Calculated properties

Crystal & Case & Functional & Remark & Result \\
\hline
V_O–N complex near the a-Al2O3/a-InGa3Zn2O8 interface & distance from interface 2 into the amorphous Al2O3: 0.4 Å & HISS & one site in one model; includes a wider rearrangement of the stack; the same calculation in HSE06 missed its lab check & +3/+2 trap level above the valence band edge of amorphous InGa3Zn2O8 2.53 eV; +2/+1 trap level above the valence band edge of amorphous InGa3Zn2O8 2.64 eV; +1/-1 trap level above the valence band edge of amorphous InGa3Zn2O8 3.26 eV \\
an O vacancy with 2 N in place of 2 O beside it near the interface of amorphous HfO2 on amorphous InGa3Zn2O8 & 0.2 Å into the amorphous HfO2 from interface 1 & DFT (r2SCAN) & one site in one model; one charge is only metastable; the glass itself may hold the carrier; includes a wider rearrangement of the stack; the same calculation in HSE06 missed its lab check & +2/+1 trap level above the valence band edge of amorphous InGa3Zn2O8 2.38 eV \\